Calculated properties

PBEsol gives monoclinic Ba2YInAg2S2Se4 (C2/m, #12) (remark: doubtful: the cell and its end members may not have kept one structure) an energy of mixing from BaYAgSSe2 and BaInAgSSe2 in the Cmcm structure of 1.408 meV/atom.